First-principles data

interstitial H near the interface of amorphous HfO2 on amorphous SiO2, 0.7 Å into the amorphous SiO2 from interface 2, bonded to 1 O at charge +1, bonded to 1 Hf at charge -1 | HSE06 (remark: one site in one model; the H stays a proton, with its electrons on the stack's own atoms) | net spin moment, q = 0: 1 Bohr magnetons | minimum bond length at the H atom (H–O bond), charge state 0: 0.972 Å | IAO partial charge on H (charge state 0): 0.42 e | Hirshfeld spin population of the most spin-polarized atom, Hf, charge state 0: 0.39 Bohr magnetons
an O vacancy near the interface of Al2O3 on cation-terminated In0.5Ga0.5As(001), 4.5 Å into the amorphous Al2O3 from interface 2, the lower cation-terminated (001) face of In0.5Ga0.5As against Al2O3, at a site bonded to 3 Al | HSE06 (remark: one site in one model) | net spin moment, q = +2: 0.00 Bohr magnetons | d(Al–Al), shortest across the vacancy in the +2 charge state: 3.60 Å
V_O with added F near the a-SiO2/a-InGaZnO4 interface (model 2), d_int = 0.4 Å (in a-SiO2, from interface #1) | HSE06 (remark: one site in one model) | net spin moment, q = +1: 0.00 Bohr magnetons | minimum bond length at the F atom (F–Si bond), charge state +1: 1.64 Å | IAO partial charge on F (charge state +1): -0.50 e
V_Mo point defect in a suspended 2H-MoTe2 monolayer | HSE06 (remark: the spin is unsure; such sites, shapes and spins missed their lab check) | net magnetic moment from spin at q = +1: 3 Bohr magnetons
a regular Si-Si bond with added H near the interface of Si4O5N2 on Si(001), 1.0 Å into the Si from interface 1 | HSE06 (remark: one site in one model; the defect moves or rebonds away from this site) | net spin moment, q = -1: 0.00 Bohr magnetons | minimum bond length at the H atom (H–Si bond), charge state -1: 1.488 Å | IAO partial charge on H (charge state -1): -0.12 e
near-interfacial V_O defect with one N atom added, a-Al2O3 on a-InGaZnO4, d_int = 0.6 Å (in a-Al2O3, from interface #1) | HSE06 (remark: one site in one model) | net spin moment, q = 0: 1 Bohr magnetons | minimum bond length at the N atom (N–Al bond), charge state 0: 1.875 Å | IAO partial charge on N (charge state 0): -0.76 e | Hirshfeld spin population of the most spin-polarized atom, N, charge state 0: 0.72 Bohr magnetons
free-standing h-BN monolayer with one N vacancy and one Ar atom on its surface, at the saddle point for crossing the sheet, with one of the relaxed defect's two inequivalent sides defined as upper | HSE06-D3(BJ) on r2SCAN+rVV10 geometries | total m_spin: 1 Bohr magnetons | size of the largest atomic moment that opposes the main one (in its PAW sphere): 0.35 μB | size of the largest atomic moment (in its PAW sphere): 0.37 μB | calculated gap between the highest occupied and lowest unoccupied states at Γ for a sheet supercell of 71 atoms: 2.79 eV
N on As's site in free-standing monolayer arsenene (buckled honeycomb) | HSE06 (remark: such sites, shapes and spins missed their lab check) | net magnetic moment from spin at q = -1: 1 Bohr magnetons | distance from N to the nearest As atom, charge state q = -1: 1.96 Å | q_Bader(N), charge state -1: -1.34 e
C_i near the SiO2/4H-SiC(1-100) interface, 0.1 Å into the amorphous SiO2 from interface 1, bonded to 1 C + 1 O + 1 Si at charge +2, bonded to 1 C + 3 Si at charge -2 | HSE06 (remark: one site in one model) | net spin moment, q = +1: 1 Bohr magnetons | C–C bond length, the shortest bond of the C atom, in charge state +1: 1.308 Å | IAO partial charge on C (charge state +1): -0.41 e | Hirshfeld spin population of the most spin-polarized atom, C, charge state +1: 0.44 Bohr magnetons
H-for-S substitution in a freestanding 1T-phase PtS2 monolayer | HSE06 (remark: such sites, shapes and spins missed their lab check) | net magnetic moment from spin at q = +1: 0.0 Bohr magnetons | distance from H to the nearest Pt atom, charge state q = +1: 1.90 Å | q_Bader(H), charge state +1: -0.17 e | net magnetic moment from spin at q = 0: 1 Bohr magnetons | distance from H to the nearest Pt atom, charge state q = 0: 1.59 Å | q_Bader(H), charge state 0: -0.07 e
V_O near the interfaces of a HfO2/SiO2 bilayer on Si(110), 1.0 Å into the amorphous SiO2 from interface 2, the first interface of SiO2 with HfO2, at a site bonded to 2 Hf + 1 Si | HSE06 (remark: one site in one model) | net spin moment, q = +2: 0.00 Bohr magnetons | shortest Si-Hf distance across the vacancy in charge state +2: 2.94 Å
one Br atom on free-standing graphene with a six-atom hole (one ring) whose 6 rim atoms are replaced by N, at the transition state for passing through | rev-vdW-DF2 on r2SCAN+rVV10 geometries (remark: the spin state depends on the k-mesh) | total m_spin: 2 Bohr magnetons
near-interfacial V_In defect with one H atom added, a-Al2O3 on a-In3GaZn2O8, d_int = 2.3 Å (in a-In3GaZn2O8, from interface #1) | HSE06 (remark: one site in one model; the defect moves or rebonds away from this site) | net spin moment, q = -2: 0.00 Bohr magnetons | minimum bond length at the H atom (H–O bond), charge state -2: 1.024 Å | IAO partial charge on H (charge state -2): 0.34 e
Mo-substitutional Sn in freestanding ML 2H-MoSe2 | HSE06 (remark: the spin is unsure; such sites, shapes and spins missed their lab check) | net magnetic moment from spin at q = +1: 3 Bohr magnetons | net magnetic moment from spin at q = 0: 2 Bohr magnetons
single Na adatom on a freestanding 1T-HfS2 monolayer | HSE06 (remark: such sites, shapes and spins missed their lab check) | net magnetic moment from spin at q = +1: 0.0 Bohr magnetons | distance from Na to the nearest S atom, charge state q = +1: 2.81 Å | elevation of the sodium atom above the sheet's outer plane of atoms with charge +1: 1.89 Å | q_Bader(Na), charge state +1: 0.91 e
a Si vacancy near the interface of Si3N4 on Si(001), 1.1 Å into the Si from interface 2, at a site bonded to 2 N + 2 Si | HSE06 (remark: one site in one model) | net spin moment, q = -1: 1 Bohr magnetons | shortest N-Si distance across the vacancy in charge state -1: 1.76 Å | Hirshfeld spin population of the most spin-polarized atom, Si, charge state -1: 0.42 Bohr magnetons
V_O near the a-HfO2/a-InGaZnO4 interface, d = 5.1 Å from interface 1 into a-InGaZnO4, first shell 2 Ga / 1 In / 1 Zn | HSE06 (remark: one site in one model) | net spin moment, q = +1: 1 Bohr magnetons | d(Ga–Ga), shortest across the vacancy in the +1 charge state: 3.07 Å | Hirshfeld spin population of the most spin-polarized atom, Ga, charge state +1: 0.37 Bohr magnetons
single Ar atom on freestanding graphene with one C monovacancy, permeation TS | HSE06-D3(BJ) on r2SCAN+rVV10 geometries | total m_spin: 2 Bohr magnetons
V_O + 2 H near the a-HfO2/a-InGaZn4O7 interface, d_int = 0.2 Å (in a-HfO2, from interface #1) | HSE06 (remark: one site in one model) | net spin moment, q = 0: 0.00 Bohr magnetons
an O dangling bond (backed by one Si) near the interface of SiO2 on Si(001), 4.0 Å into the amorphous SiO2 from interface 1 | HSE06 (remark: one site in one model) | net spin moment, q = -1: 0.00 Bohr magnetons | minimum bond length at the O atom (O–Si bond), charge state -1: 1.584 Å | IAO partial charge on O (charge state -1): -0.94 e
freestanding monolayer h-BN with Co substituted at the N site | HSE06 (remark: such sites, shapes and spins missed their lab check) | net magnetic moment from spin at q = -1: 1 Bohr magnetons | distance from Co to the nearest B atom, charge state q = -1: 1.84 Å | q_Bader(Co), charge state -1: -0.70 e
a Si dangling bond (backed by three N) with Sb in place of the Si near the interface of SiO2 on Si3N4, 2.0 Å into the amorphous Si3N4 from interface 1 | HSE06 (remark: one site in one model) | net spin moment, q = 0: 0.00 Bohr magnetons | minimum bond length at the Sb atom (Sb–N bond), charge state 0: 2 Å | IAO partial charge on Sb (charge state 0): 1.25 e
interstitial hydrogen near the interface of a pseudomorphic Si0.5Ge0.5 layer on Si(001), 4.1 Å from interface 1 into the Si, q = +1: bonded to 2 Si, q = -1: bonded to 1 Si | HSE06 (remark: one site in one model) | net spin moment, q = -1: 0.00 Bohr magnetons | minimum bond length at the H atom (H–Si bond), charge state -1: 1.707 Å | IAO partial charge on H (charge state -1): -0.24 e
interstitial Cu atom in Si-rich hydrogenated amorphous silicon nitride (a-SiN:H) containing 13 at.% H, charge state +1, averaged over cells | r2SCAN (remark: the glass is a bond-switching model) | total magnetization at the diffusion saddle point: 0 Bohr magnetons | first-neighbor distance of Cu at the saddle point for migration: 2.16 Å | saddle-point strain energy of the amorphous network during migration: 1.48 eV